hexagonal RbK2Bi(11-20) surface [P-6m2], 9.3-Å-thick slab
functional: HISS+SOC
remark: doubtful: the k-mesh, or the interpolation on it, may be too coarse
ionization energy: 2.8 eV

rhombohedral cesium hexafluorobromate(11-20) surface [R-3m], 5.8-Å-thick slab
functional: r²SCAN
ionization energy: 8.3 eV